Computed values

ScNaNbVO<sub>7</sub> (P1); HSE06; mean distance from Nb to its 4 nearest neighbours 1.860 Å
fergusonite LuNbO<sub>4</sub> (C2/c); HSE06; mean distance from Nb to its 4 nearest neighbours 1.877 Å